Simulation summary

Formula  Case  Theory  Remark  Core-level Ga 2p binding-energy shift (relative to its element's mean in the defect-free film) [eV]
amorphous InGaZnO$_{4}$ with a low mass density of 5.24 g cm⁻³  Ga atom (neighbours O at 1.81, 1.82 and 1.82 Å; H at 1.72 Å; nearest metal Ga at 3.22 Å; 1.72 Å from the defect) at an O vacancy holding two H (charge +2; as one H on metal and a hydroxyl; the missing O was bonded to 2 Ga and 2 Zn; nearest metals Ga at 1.8 Å, Ga at 1.9 Å, Zn at 2.6 Å, Zn at 3.4 Å and Zn at 3.6 Å)  HSE06 ΔSCF on r2SCAN geometries  not checked against measurements; a learned potential made the glass; includes a lasting rearrangement of the glass; without the cell's charged background, about 0.2 eV higher per unit of positive charge  0.27